When anatase-type zirconium dioxide is calculated with r2SCAN, the formation energy per atom is -3.8 eV atom⁻¹. Experiment gives ZrO2 (phase not stated) a formation enthalpy of -1100 kJ/mol (298 K). We ran PBEsol on Ni2Ti2As3F3 (R3) (remark: doubtful: it includes the strain energy of another functional's geometry) and found that its formation energy per atom is -1.2 eV atom⁻¹. We ran AM05 on Ga2AlSb3 (Cc) (remark: doubtful: it includes the strain energy of another functional's geometry) and found that its formation energy per atom is -0.1 eV atom⁻¹. We ran rev-vdW-DF2 on GeBi3SbSe7 (P3m1) and found that its formation energy per atom is -0.3 eV atom⁻¹. We ran LDA on GeSiO4 (I41md) and found that its formation energy per atom is -2.6 eV atom⁻¹. When NbAl2 (Fm-3m) is calculated with PBEsol, the formation energy per atom is 0.5 eV atom⁻¹. We ran r2SCAN on WMoRu5Ir (Amm2) and found that its formation energy per atom is -0.1 eV atom⁻¹. When TaCo (P-6m2) is calculated with LDA, the formation energy per atom is 0.2 eV atom⁻¹.